Bi₂O₅Si [C2/c, monoclinic] by DFT-r2SCAN => hole mass (at 2° from the normal to the ab plane) 4.0 m_e, hole mass (along b) 5.3 m_e, hole mass (at 2° from a) 9.8 m_e
CrF₃·3H₂O [R3m, rhombohedral] by r2SCAN+U+rVV10 => hole mass (in the ab plane) 15 m_e, hole mass (along c) 22 m_e
Li3ZrV2Se6 [C2/m] by DFT-r2SCAN => hole mass (at 10° from a) 1.4 m_e, hole mass (along b) 3.0 m_e, hole mass (at 10° from the normal to the ab plane) 4.5 m_e
BaCuLaS₂Te [Cmcm, orthorhombic] by r2SCAN+rVV10 => hole mass (along a) 0.30 m_e, hole mass (along c) 1.6 m_e, hole mass (along b) 17 m_e